Compound	Space group	Method	Result
ZrBeZn	P63mc	r2SCAN meta-GGA	minimum over directions of the r2SCAN phonon-limited resistivity ρ at 300 K 27.07 micro-ohm cm; ρ_max/ρ_min over crystal directions in r2SCAN 2.35; ρph(77 K) from Ziman's formula with r2SCAN 4.28 micro-ohm cm; phonon-limited TCR at 300 K 0.39 % per K; Drude momentum relaxation time at T = 300 K calculated with r²SCAN 18.4 fs; Drude plasma frequency calculated with r2SCAN 2.82 eV
half-Heusler MgNiSb	F-43m	r2SCAN meta-GGA	minimum over directions of the r2SCAN phonon-limited resistivity ρ at 300 K 8.64 micro-ohm cm; ρ_max/ρ_min over crystal directions in r2SCAN 1; ρph(77 K) from Ziman's formula with r2SCAN 1.24 micro-ohm cm; r2SCAN relative temperature coefficient of the electron-phonon resistivity, d(ln ρ)/dT, at 300 K 0.37 % per K; Drude momentum relaxation time at T = 300 K calculated with r²SCAN 16.3 fs; Drude plasma frequency calculated with r2SCAN 5.89 eV
C15 LaRh2	Fd-3m	r2SCAN meta-GGA	minimum over directions of the r2SCAN phonon-limited resistivity ρ at 300 K 27.71 micro-ohm cm
MgRhH	P4/mmm	r2SCAN meta-GGA	minimum over directions of the r2SCAN phonon-limited resistivity ρ at 300 K 3.29 micro-ohm cm; ρ_max/ρ_min over crystal directions in r2SCAN 2.18; ρph(77 K) from Ziman's formula with r2SCAN 0.60 micro-ohm cm; r2SCAN relative temperature coefficient of the electron-phonon resistivity, d(ln ρ)/dT, at 300 K 0.429 % per K; Drude momentum relaxation time at T = 300 K calculated with r²SCAN 27.6 fs; Drude plasma frequency calculated with r2SCAN 5.86 eV
Ca2Pd2Au	Immm	r2SCAN meta-GGA	minimum over directions of the r2SCAN phonon-limited resistivity ρ at 300 K 7.31 micro-ohm cm; ρ_max/ρ_min over crystal directions in r2SCAN 2.21; ρph(77 K) from Ziman's formula with r2SCAN 2.09 micro-ohm cm; r2SCAN relative temperature coefficient of the electron-phonon resistivity, d(ln ρ)/dT, at 300 K 0.344 % per K; Drude momentum relaxation time at T = 300 K calculated with r²SCAN 22.9 fs; Drude plasma frequency calculated with r2SCAN 4.66 eV
NaCa2Cu3Sb3	P-6m2	r2SCAN meta-GGA	minimum over directions of the r2SCAN phonon-limited resistivity ρ at 300 K 12.08 micro-ohm cm; ρ_max/ρ_min over crystal directions in r2SCAN 73.94; ρph(77 K) from Ziman's formula with r2SCAN 3.18 micro-ohm cm; r2SCAN relative temperature coefficient of the electron-phonon resistivity, d(ln ρ)/dT, at 300 K 0.356 % per K; Drude momentum relaxation time at T = 300 K calculated with r²SCAN 24.9 fs; Drude plasma frequency calculated with r2SCAN 3.31 eV
WCoP2	P63/mmc	r2SCAN meta-GGA	minimum over directions of the r2SCAN phonon-limited resistivity ρ at 300 K 19.50 micro-ohm cm
rock-salt ThC	Fm-3m	r2SCAN meta-GGA	minimum over directions of the r2SCAN phonon-limited resistivity ρ at 300 K 54.05 micro-ohm cm; ρ_max/ρ_min over crystal directions in r2SCAN 1; ρph(77 K) from Ziman's formula with r2SCAN 6.29 micro-ohm cm; r2SCAN relative temperature coefficient of the electron-phonon resistivity, d(ln ρ)/dT, at 300 K 0.392 % per K; Drude momentum relaxation time at T = 300 K calculated with r²SCAN 7.7 fs; Drude plasma frequency calculated with r2SCAN 3.42 eV
YbAlSi	Cmcm	r2SCAN meta-GGA	minimum over directions of the r2SCAN phonon-limited resistivity ρ at 300 K 16.42 micro-ohm cm; ρ_max/ρ_min over crystal directions in r2SCAN 2.58; phonon-limited electrical resistivity at 77 K from the Ziman formula 2.90 micro-ohm cm; r2SCAN relative temperature coefficient of the electron-phonon resistivity, d(ln ρ)/dT, at 300 K 0.382 % per K; Drude momentum relaxation time at T = 300 K calculated with r²SCAN 20.7 fs; Drude plasma frequency calculated with r2SCAN 3.26 eV
ThCr2B6	Immm	r2SCAN meta-GGA	minimum over directions of the r2SCAN phonon-limited resistivity ρ at 300 K 12.62 micro-ohm cm; ρ_max/ρ_min over crystal directions in r2SCAN 1.68; ρph(77 K) from Ziman's formula with r2SCAN 0.86 micro-ohm cm; r2SCAN relative temperature coefficient of the electron-phonon resistivity, d(ln ρ)/dT, at 300 K 0.517 % per K; τ_Drude(300 K) 25.1 fs; Drude plasma frequency calculated with r2SCAN 3.41 eV
LaInSn2	P4/mmm	r2SCAN meta-GGA	minimum over directions of the r2SCAN phonon-limited resistivity ρ at 300 K 19.07 micro-ohm cm; ρ_max/ρ_min over crystal directions in r2SCAN 1.1; ρph(77 K) from Ziman's formula with r2SCAN 4.30 micro-ohm cm; r2SCAN relative temperature coefficient of the electron-phonon resistivity, d(ln ρ)/dT, at 300 K 0.341 % per K; Drude momentum relaxation time at T = 300 K calculated with r²SCAN 6.7 fs; Drude plasma frequency calculated with r2SCAN 6.10 eV
C15 Laves phase BaPd2	Fd-3m	r2SCAN meta-GGA	minimum over directions of the r2SCAN phonon-limited resistivity ρ at 300 K 37.21 micro-ohm cm; ρ_max/ρ_min over crystal directions in r2SCAN 1; ρph(77 K) from Ziman's formula with r2SCAN 8.20 micro-ohm cm; r2SCAN relative temperature coefficient of the electron-phonon resistivity, d(ln ρ)/dT, at 300 K 0.34 % per K; Drude momentum relaxation time at T = 300 K calculated with r²SCAN 33.4 fs; Drude plasma frequency calculated with r2SCAN 1.98 eV